alpha-quartz SiO2 (P3221, No. 154), N incorporated on the O sublattice neighboring Ge incorporated on the Si sublattice (N_O–Ge_Si), charge +1, spin 1, about C1 symmetry, nucleus: O with 2 Si at 1.58 to 1.63 Å, 2.65 Å from the atom with the most spin
functional: r2SCAN on HSE06 geometries
¹⁷O NQCC: -4.64 MHz
Voronoi atomic spin population ρ: 0.038 electrons

m-HfO2, H interstitial defect neighboring Si incorporated on the Hf sublattice (H_i–Si_Hf), charge 0, spin 1/2, about C1 symmetry, nucleus: O with 1 H at 1.00 Å and 3 Hf at 2.16 to 2.23 Å, 2.89 Å from the atom with the most spin
functional: r2SCAN on HSE06 geometries
remark: this charge is never the stable one
¹⁷O NQCC: -5.50 MHz
Voronoi atomic spin population ρ: 0.087 electrons